Within r²SCAN, Y<sub>5</sub>Sn<sub>3</sub>Se (P6<sub>3</sub>/mcm, #193) is found to have a bulk modulus of 70 GPa.

Within r²SCAN, CsReF<sub>6</sub> (R-3, #148) is found to have a bulk modulus of 14 GPa.

Within r²SCAN, Ti<sub>5</sub>Co<sub>6</sub>Cu (Immm, #71) is found to have a bulk modulus of 165 GPa.

Mg2Cr2O7 (C2/m) was studied in r2SCAN+U, where its bulk modulus equals 126 GPa.

Within r²SCAN, ZrRhIr<sub>2</sub> (P4/mmm, #123) is found to have a bulk modulus of 270 GPa.

Within r2SCAN+rVV10, Cs3Cu2Br5 (Pnma) is found to have a bulk modulus of 16 GPa.

CsSn2Cl5 (I4/mcm) was studied in r2SCAN+rVV10, where its bulk modulus equals 16 GPa.

MnGaCr<sub>4</sub>S<sub>8</sub> (F-43m, #216) was studied in r²SCAN, where its bulk modulus equals 85 GPa.

Within r²SCAN, Sc<sub>4</sub>ZnIn<sub>3</sub> (P4/mmm, #123) is found to have a bulk modulus of 74 GPa.

Within r²SCAN, Zn<sub>2</sub>Ge (Fm-3m, #225) is found to have a bulk modulus of 74 GPa.

Mn<sub>3</sub>Ni<sub>5</sub> (Cmmm, #65) was studied in r²SCAN, where its bulk modulus equals 168 GPa.

Within r²SCAN, PdPt<sub>2</sub>F<sub>9</sub> (C2, #5) is found to have a bulk modulus of 24 GPa.